DFT results

We ran r2SCAN+rVV10 on a free-standing (001) film of 6 cation layers cut from brookite (Pbca) TiO2 (indexed on a 9.2 × 5.4 × 5.1 Å cell, with 5 HF taken up on each face per 50 Å² cell) (remark: not checked against measurements) and found that its σ_surf along the 5.44 Å cell vector (tension-positive convention) is -0.41 N/m, its transverse surface stress (90° to the 5.44 Å cell axis, tensile > 0) is -0.51 N/m and its shear surface stress along the 5.44 Å cell edge (absolute value) is 0.51 N/m.